Computed values

- Ga₆AlAs₄Sb₃ in P1, P on the As site (site 2 of 4), on 1 of 8 sublattice sites: SevenNet-0+D3(BJ) (machine-learned potential) ΔE_sub -0.10 eV
- Sc₇NiBr₁₂ in R3̄, neutral missing Br atom (site 2 of 2), 40-atom simulation cell, with respect to the elemental phases: r²SCAN formation enthalpy 3.93 eV
- Pb₂SO₄F₂(001) in C2/c, film 4.1 angstroms in thickness: HSE mean NN distance 1.821 angstrom, extent of the slab's atomic coordinates along the surface normal 2.166 angstrom, minimum nearest-neighbour distance 1.469 angstrom
- ordered Ba₂Zn₀.₇₅Hg₀.₂₅As₀.₅P₁.₅ in P1: SevenNet-0 (machine-learned potential) E_f -0.92 eV/atom
- K₂CuIrH₆ in P3̄m1: MACE-MPA-0 (machine-learned potential) Voigt–Reuss–Hill shear modulus 12.15 GPa, Young's modulus E in the Hill approximation 31.60 GPa, c11 38.25 GPa, c12 14.87 GPa, c13 2.06 GPa, c33 151.9 GPa
- BaIn₂Ir₄Sn₄ in I4̄2m: GGA-PBEsol (remark: without LO-TO splitting) highest Γ-point phonon frequency 235 cm^-1
- L12 VPd₃, Be on the Pd site, on 1 of 24 sublattice sites: GGA-PBEsol N(E) within ~0.4 eV of EF 0.975 states/eV per atom, spin polarization P close to the Fermi level 79.85 %, largest local magnetic moment (spin contribution) 1.519 Bohr magnetons
- PdCuZnAl, (110) surface slab, roughly 11 Å in thickness, outermost Al sites occupied by In: HSEsol N(E) within ~0.2 eV of EF 0.267 states/eV per atom
- Y₃Ir₂In₄ in P6̄, neutral interstitial H, 27 atoms per supercell: vdW-DF-cx N(E) within ~0.4 eV of EF 0.555 states/eV per atom
- CoNiCu₂(112̄0) in P6̄m2, film 7.4 angstroms in thickness: GGA-PBEsol E_vac − EF 4.54 eV
- Sc₄RuCu₂Ga in R3̄m, Ge on the Ga site, on 1 of 4 sublattice sites: r2SCAN+SOC ΔE_sub -0.40 eV
- Au5Ag in Amm2, neutral O interstitial, 36-atom cell: HSE N(E) within ~0.4 eV of EF 0.250 states/eV per atom
- Y₃RhGa₃Sn₂(101̄0) in P6̄2m, film 18.6 angstroms in thickness: r2SCAN+SOC E_vac − EF 3.50 eV
- PtAl₃InGa in I2₁2₁2₁: r²SCAN compression modulus 96 GPa
- CsCo₂P₂ in I4/mmm: DFT-LDA N(E) within ~0.2 eV of EF 0.545 states/eV per atom
- Sc₃Pd₂Al₃Si in P6̄2m: PET-MAD-S 1.6 (machine-learned potential) compression modulus 98 GPa
- SrSiO₃ in Pm3̄m, H on the O site, on 1 of 24 sublattice sites: GGA-PBEsol calculated width of the largest electronic gap close to EF 2.423 eV, calculated energy of the lowest unoccupied state relative to the highest occupied state 0.039 eV
- YPd₂Ge₂(100) in I4/mmm, film 8.4 angstroms in thickness: r²SCAN N(E) within ~0.2 eV of EF 0.550 states/eV per atom
- α-Li₂O: SCAN calculated smallest valence-to-conduction band gap at the same k-point 6.206 eV
- RuPt₂(001) in I4/mmm, film 17.5 angstroms in thickness: rev-vdW-DF2 (remark: doubtful: it includes the strain energy of another functional's geometry) surface energy γ 1.99 J/m²
- Pb₂Bi₂AsPO₁₀ in P1: GGA-PBEsol εs 21.7
- GaVO₄ in Cmcm: r2SCAN+rVV10 average volume per atom 11.3 A^3/atom
- MgPt₄PdSb in P4/mmm, neutral missing Pt atom, 28-atom simulation cell, with respect to the elemental phases: LAK (remark: doubtful: it includes the strain energy of another functional's geometry) formation enthalpy 0.93 eV
- Fe3Pt2Pd in P4/mmm: MS-PBEl N(E) within ~0.2 eV of EF 0.595 states/eV per atom, spin polarization P close to the Fermi level -46.63 %, largest local magnetic moment (spin contribution) 3.100 Bohr magnetons
- Rb₂Pt₃Se₄ in Fmmm, Ba on the Rb site, on 1 of 8 sublattice sites: AM05 (remark: doubtful: it includes the strain energy of another functional's geometry) ΔE_sub -0.51 eV
- CaTi₂In₄ in I4/mmm: HSE calculated VBM–CBM gap 0.00 eV
- VNi₂Al in P4/mmm: GGA-PBEsol average volume per atom 11.6 A^3/atom
- tetragonal spinel ZnV₂O₄: HSE (remark: not the ground state; doubtful: the cells may be in different spin or electronic states, so their differences needn't come from the stated change) N(E) within ~0.4 eV of EF 0.005 states/eV per atom
- NiAu₈(001) in I4/mmm, film 8.0 angstroms in thickness: GGA-PBEsol E_vac − EF 5.15 eV
- rocksalt ThN(001) in Fm3̄m, film 7.7 angstroms in thickness: HSE calculated VBM–CBM gap 0.00 eV
- CaC₂-III, N on the C site (5-fold site), on 1 of 16 sublattice sites: HSE (remark: doubtful: it includes the strain energy of another functional's geometry) ΔE_sub -1.07 eV
- Zr₃Ti₃CoSeS in P6̄: HSE compression modulus 149 GPa